formula, symmetry, system, functional, remark, result
Ga(SO4)F, C2/c, holes, r²SCAN + spin-orbit coupling, -, Seebeck coefficient at 300 K (doping 1e+18 per cm³) 625 μV/K; Seebeck coefficient at 300 K (doping 1e+19 per cm³) 428 μV/K; Seebeck coefficient at 300 K (doping 1e+20 per cm³) 237 μV/K; Seebeck coefficient at 300 K (doping 1e+21 per cm³) 96 μV/K
Ge3Te2Se, P3m1, n-type carriers, r²SCAN + spin-orbit coupling, "The undoped crystal's own electrons and holes change the coefficient by 10 μV/K or more up to 10¹⁸ per cm³ at 600 K and up to 10¹⁹ at 900 K, and the second set's often at heavier doping and lower temperature too. Those values hang on the gap, and on giving electrons and holes the same relaxation time. r2SCAN usually makes a gap too narrow. HSE06 gives these bands a gap of 0.57 eV", Seebeck coefficient at 300 K (doping 1e+18 per cm³) -427 μV/K; Seebeck coefficient at 300 K (doping 1e+19 per cm³) -236 μV/K; Seebeck coefficient at 300 K (doping 1e+20 per cm³) -88 μV/K; Seebeck coefficient at 300 K (doping 1e+21 per cm³) -64 μV/K
Ba3Ga2Ge4O14, P321, electrons, r²SCAN + spin-orbit coupling, -, Seebeck coefficient at 300 K (doping 1e+18 per cm³) -368 μV/K; Seebeck coefficient at 300 K (doping 1e+19 per cm³) -181 μV/K; Seebeck coefficient at 300 K (doping 1e+20 per cm³) -53 μV/K
La2TeO6 (lanthanum orthotellurate), P212121, free holes, HSE06 + spin-orbit coupling, "The holes are so heavy that they may hop rather than move in bands, which the calculation assumes", Seebeck coefficient at 300 K (doping 1e+18 per cm³) 761 μV/K; Seebeck coefficient at 300 K (doping 1e+19 per cm³) 563 μV/K; Seebeck coefficient at 300 K (doping 1e+20 per cm³) 364 μV/K; Seebeck coefficient at 300 K (doping 1e+21 per cm³) 162 μV/K
Ba3Bi2Te2S4, R-3m, n-type carriers, HSE06 + spin-orbit coupling, -, Seebeck coefficient at 300 K (doping 1e+18 per cm³) -298 μV/K; Seebeck coefficient at 300 K (doping 1e+19 per cm³) -110 μV/K; Seebeck coefficient at 300 K (doping 1e+20 per cm³) -25 μV/K
Ba3Si2As4, C2/c, free holes, r²SCAN + spin-orbit coupling, "The undoped crystal's own electrons and holes change the coefficient by 10 μV/K or more up to 10¹⁹ per cm³ at 900 K, and the second set's often at heavier doping and lower temperature too. Those values hang on the gap, and on giving electrons and holes the same relaxation time. r2SCAN usually makes a gap too narrow. HSE06 gives these bands a gap of 1.32 eV", Seebeck coefficient at 300 K (doping 1e+18 per cm³) 651 μV/K; Seebeck coefficient at 300 K (doping 1e+19 per cm³) 453 μV/K; Seebeck coefficient at 300 K (doping 1e+20 per cm³) 259 μV/K; Seebeck coefficient at 300 K (doping 1e+21 per cm³) 84 μV/K
CaSn(PO4)2, C2/m, free holes, HSE06 + spin-orbit coupling, -, Seebeck coefficient at 300 K (doping 1e+18 per cm³) 678 μV/K; Seebeck coefficient at 300 K (doping 1e+19 per cm³) 480 μV/K; Seebeck coefficient at 300 K (doping 1e+20 per cm³) 285 μV/K; Seebeck coefficient at 300 K (doping 1e+21 per cm³) 106 μV/K
double perovskite strontium zinc tungstate, P21/c, n-type carriers, r²SCAN + spin-orbit coupling, -, Seebeck coefficient at 300 K (doping 1e+18 per cm³) -695 μV/K; Seebeck coefficient at 300 K (doping 1e+19 per cm³) -498 μV/K; Seebeck coefficient at 300 K (doping 1e+20 per cm³) -307 μV/K; Seebeck coefficient at 300 K (doping 1e+21 per cm³) -146 μV/K
Ca3Al2As4, C2/c, n-type carriers, HSE06 + spin-orbit coupling, -, Seebeck coefficient at 300 K (doping 1e+18 per cm³) -522 μV/K; Seebeck coefficient at 300 K (doping 1e+19 per cm³) -325 μV/K; Seebeck coefficient at 300 K (doping 1e+20 per cm³) -140 μV/K; Seebeck coefficient at 300 K (doping 1e+21 per cm³) -67 μV/K
InAlP2, I-42d, holes, HSE06 + spin-orbit coupling, -, Seebeck coefficient at 300 K (doping 1e+18 per cm³) 540 μV/K; Seebeck coefficient at 300 K (doping 1e+19 per cm³) 346 μV/K; Seebeck coefficient at 300 K (doping 1e+20 per cm³) 176 μV/K; Seebeck coefficient at 300 K (doping 1e+21 per cm³) 58 μV/K
Pb3O4 (red lead), Pbam, n-type carriers, HSE06 + spin-orbit coupling, -, Seebeck coefficient at 300 K (doping 1e+18 per cm³) -465 μV/K; Seebeck coefficient at 300 K (doping 1e+19 per cm³) -270 μV/K; Seebeck coefficient at 300 K (doping 1e+20 per cm³) -105 μV/K; Seebeck coefficient at 300 K (doping 1e+21 per cm³) -29 μV/K
C6H6AgClN4O4, P-1, n-type carriers, HSE06 + spin-orbit coupling, -, Seebeck coefficient at 300 K (doping 1e+18 per cm³) -674 μV/K; Seebeck coefficient at 300 K (doping 1e+19 per cm³) -476 μV/K; Seebeck coefficient at 300 K (doping 1e+20 per cm³) -280 μV/K; Seebeck coefficient at 300 K (doping 1e+21 per cm³) -93 μV/K
LiBeN, P21/c, free holes, r²SCAN + spin-orbit coupling, -, Seebeck coefficient at 300 K (doping 1e+18 per cm³) 663 μV/K; Seebeck coefficient at 300 K (doping 1e+19 per cm³) 464 μV/K; Seebeck coefficient at 300 K (doping 1e+20 per cm³) 267 μV/K; Seebeck coefficient at 300 K (doping 1e+21 per cm³) 86 μV/K
Dion–Jacobson phase CsSr2Nb3O10, -, n-type carriers, HSE06 + spin-orbit coupling, -, Seebeck coefficient at 300 K (doping 1e+18 per cm³) -430 μV/K; Seebeck coefficient at 300 K (doping 1e+19 per cm³) -232 μV/K; Seebeck coefficient at 300 K (doping 1e+20 per cm³) -56 μV/K
YBi2O4Br, P4/mmm, free holes, HSE06 + spin-orbit coupling, -, Seebeck coefficient at 300 K (doping 1e+18 per cm³) 556 μV/K; Seebeck coefficient at 300 K (doping 1e+19 per cm³) 359 μV/K; Seebeck coefficient at 300 K (doping 1e+20 per cm³) 176 μV/K; Seebeck coefficient at 300 K (doping 1e+21 per cm³) 68 μV/K
RbSb2Se4, P-1, n-type carriers, HSE06 + spin-orbit coupling, -, Seebeck coefficient at 300 K (doping 1e+18 per cm³) -517 μV/K; Seebeck coefficient at 300 K (doping 1e+19 per cm³) -321 μV/K; Seebeck coefficient at 300 K (doping 1e+20 per cm³) -141 μV/K; Seebeck coefficient at 300 K (doping 1e+21 per cm³) -47 μV/K
Ba3Si4P6, P21/m, n-type carriers, r²SCAN + spin-orbit coupling, "The undoped crystal's own electrons and holes change the coefficient by 10 μV/K or more up to 10¹⁸ per cm³ at 900 K, and the second set's often at heavier doping and lower temperature too. Those values hang on the gap, and on giving electrons and holes the same relaxation time. r2SCAN usually makes a gap too narrow. HSE06 gives these bands a gap of 1.08 eV", Seebeck coefficient at 300 K (doping 1e+18 per cm³) -448 μV/K; Seebeck coefficient at 300 K (doping 1e+19 per cm³) -254 μV/K; Seebeck coefficient at 300 K (doping 1e+20 per cm³) -96 μV/K; Seebeck coefficient at 300 K (doping 1e+21 per cm³) -23 μV/K
PdSe2, C2/c, electrons, HSE06 + spin-orbit coupling, -, Seebeck coefficient at 300 K (doping 1e+18 per cm³) -514 μV/K; Seebeck coefficient at 300 K (doping 1e+19 per cm³) -317 μV/K; Seebeck coefficient at 300 K (doping 1e+20 per cm³) -136 μV/K; Seebeck coefficient at 300 K (doping 1e+21 per cm³) -36 μV/K
LaTiO2N (lanthanum titanium oxynitride), I212121, free holes, r²SCAN + spin-orbit coupling, -, Seebeck coefficient at 300 K (doping 1e+18 per cm³) 611 μV/K; Seebeck coefficient at 300 K (doping 1e+19 per cm³) 413 μV/K; Seebeck coefficient at 300 K (doping 1e+20 per cm³) 219 μV/K; Seebeck coefficient at 300 K (doping 1e+21 per cm³) 55 μV/K
Nb2Ir2InSb, I-42d, holes, HSE06 + spin-orbit coupling, -, Seebeck coefficient at 300 K (doping 1e+18 per cm³) 456 μV/K; Seebeck coefficient at 300 K (doping 1e+19 per cm³) 262 μV/K; Seebeck coefficient at 300 K (doping 1e+20 per cm³) 99 μV/K; Seebeck coefficient at 300 K (doping 1e+21 per cm³) 54 μV/K
ZnSnAsP, I212121, holes, HSE06 + spin-orbit coupling, -, Seebeck coefficient at 300 K (doping 1e+18 per cm³) 435 μV/K; Seebeck coefficient at 300 K (doping 1e+19 per cm³) 252 μV/K; Seebeck coefficient at 300 K (doping 1e+20 per cm³) 112 μV/K; Seebeck coefficient at 300 K (doping 1e+21 per cm³) 40 μV/K
Ag2CdSnSeS3, Cm, n-type carriers, r²SCAN + spin-orbit coupling, "The undoped crystal's own electrons and holes change the coefficient by 10 μV/K or more up to 10¹⁸ per cm³ at 900 K, and the second set's often at heavier doping and lower temperature too. Those values hang on the gap, and on giving electrons and holes the same relaxation time. r2SCAN usually makes a gap too narrow. HSE06 gives these bands a gap of 1.14 eV", Seebeck coefficient at 300 K (doping 1e+18 per cm³) -223 μV/K; Seebeck coefficient at 300 K (doping 1e+19 per cm³) -80 μV/K; Seebeck coefficient at 300 K (doping 1e+20 per cm³) -26 μV/K
Sr3Ga2O6, I4/mmm, free holes, r²SCAN + spin-orbit coupling, -, Seebeck coefficient at 300 K (doping 1e+18 per cm³) 556 μV/K; Seebeck coefficient at 300 K (doping 1e+19 per cm³) 358 μV/K; Seebeck coefficient at 300 K (doping 1e+20 per cm³) 166 μV/K; Seebeck coefficient at 300 K (doping 1e+21 per cm³) 58 μV/K
BeSe, P42/mnm, electrons, HSE06 + spin-orbit coupling, -, Seebeck coefficient at 300 K (doping 1e+18 per cm³) -448 μV/K; Seebeck coefficient at 300 K (doping 1e+19 per cm³) -254 μV/K; Seebeck coefficient at 300 K (doping 1e+20 per cm³) -92 μV/K; Seebeck coefficient at 300 K (doping 1e+21 per cm³) -30 μV/K